[the study of doping limits (r²SCAN, against HSE06's band edges)] BaAu2GeSe4 in I222: n-type doping limit below the conduction-band bottom = 0.655 eV
[the study of doping limits (r²SCAN+rVV10, against HSE06's band edges)] SnTe in Pnma: n-type doping limit below the conduction-band bottom = -0.19 eV, p-type doping limit above the valence-band top = -0.46 eV
[the study of doping limits (r²SCAN, against HSE06's band edges)] Ba6ZrO8 in Fm-3m: n-type doping limit below the conduction-band bottom = -0.31 eV, p-type doping limit above the valence-band top = 1.04 eV
[the study of doping limits (r²SCAN, against HSE06's band edges)] La2Ti2SiO9 in C2/m: n-type doping limit below the conduction-band bottom = -0.40 eV, p-type doping limit above the valence-band top = 1.68 eV
[the study of doping limits (r²SCAN, against HSE06's band edges)] Ga2TeSe2 in I41md: n-type doping limit below the conduction-band bottom = 0.25 eV
[the study of doping limits (r²SCAN+rVV10, against HSE06's band edges)] BaSrZnP2 in Cmc21: n-type doping limit below the conduction-band bottom = -0.07 eV, p-type doping limit above the valence-band top = -0.29 eV, higher doping limit = -0.07 eV
[the study of doping limits (r²SCAN, against HSE06's band edges)] Mg14HgZnO16 in P4/mmm: n-type doping limit below the conduction-band bottom = 2.61 eV, p-type doping limit above the valence-band top = -0.11 eV
[the study of doping limits (r²SCAN, against HSE06's band edges)] CaZn2P2 in P-3m1: n-type doping limit below the conduction-band bottom = 0.12 eV, p-type doping limit above the valence-band top = -0.78 eV, lower doping limit = -0.78 eV